Calculated properties

Compound & Space group & Method & Result \\
\hline
YCo2Ga3 & P6/mmm & DFT-r2SCAN & bulk resistivity times mean free path along the axis where the product is largest 54.0 ×10⁻¹⁶ Ω m² \\
Yb3AgO6 & P-1 & r2SCAN shifted to the HSE06 gap & calculated absorption onset relative to the band gap 0.00 eV; direct absorption onset at α = 10 μm⁻¹ 2.70 eV; α at 589 nm (direct transitions only) 0.00 per μm; theoretical maximum power conversion efficiency of a 0.5 μm thick solar cell from direct absorption 18.7 % \\
C7H6ClN3 & P21/c & r2SCAN+rVV10 & average electron effective mass 2.80 m₀ \\
Ba4Ag2Au5 & P2/m & DFT-r2SCAN & L* (CIELAB colour) 73; CIELAB a* -2; b* value 5; CIELAB chroma C* 5 \\